DFT results

r2SCAN+rVV10 gives COS (#160) a nearest neighbours (C–O) of 1.16 Å and a nearest neighbours (C–S) of 1.56 Å.
r2SCAN+rVV10 gives C5H11F3N2 (P-1) an electrons per atom (filled shells, F 2p) of 5.7 and a band centre from the valence band top (filled shells, F 2p) of -2.85 eV.
r2SCAN predicts that Ni₄Ge₃Si (#11) has a field gradient Vzz (Si) of 2.40 ×10²¹ V/m² and a field gradient's asymmetry (Si) of 0.93.
r2SCAN predicts that SrCa₂Si₆ (#12) has a volume of 22.1 Å³ per atom.
r2SCAN+rVV10 gives V(SH)S (#11) a formation energy of -0.83 eV per atom.
r2SCAN+U predicts that BiMnCr₂O₈ (#65) has an interband ε2 (3 eV) of 3.3 and an interband ε2 (5 eV) of 6.7.
r2SCAN predicts that LaCuSn₂ (#63) has an interband ε2 (0.5 eV) of 74, an interband ε2 (0.75 eV) of 46, an interband ε2 (1 eV) of 33, an interband ε2 (1.25 eV) of 29, an interband ε2 (1.5 eV) of 27 and an interband ε2 (2 eV) of 20.
r2SCAN predicts that Sc₂Rh₄GaSn (#166) has a reflectance (450 nm) of 43 %, a reflectance (550 nm) of 41 %, a reflectance (633 nm) of 51 % and a reflectance (650 nm) of 52 %.
r2SCAN gives LaIrSi (#198) a states at Fermi level with spin-orbit coupling of 0.31 per eV per atom and a cohesive energy with spin-orbit coupling of 6.05 eV/atom.
r2SCAN+rVV10 predicts that Sr2CaMgSe4 (P2/m) has a gap slope with pressure of -48.2 meV/GPa, a computed gap slope with log volume of 2.53 eV, a computed least direct gap slope with log volume of 2.47 eV and a hydrostatic bulk modulus of 52.5 GPa.
r2SCAN+rVV10 predicts that C₂₄H₂₂Cu₂I₂N₄ (#2) has an electrons per atom (filled shells, N 2p) of 3.2, a band centre from the valence band top (filled shells, N 2p) of -6.26 eV, an electrons per atom (filled shells, H 1s) of 0.7, a band centre from the valence band top (filled shells, H 1s) of -6.88 eV, an electrons per atom (filled shells, Cu 3d) of 9.8 and a band centre from the valence band top (filled shells, Cu 3d) of -1.52 eV.
r2SCAN gives HfTi₅N₄ (#12) a field gradient Vzz (Hf) of -11.1 ×10²¹ V/m², a field gradient's asymmetry (Hf) of 0.24, a quadrupole coupling size (Hf) of 906 MHz and a highest NQR line (Hf) of 193 MHz.